DFT-PBE predicts that YGaN2 (P3m1) (remark: without LO-TO splitting) has a top zone-centre optical mode of 606 cm-1.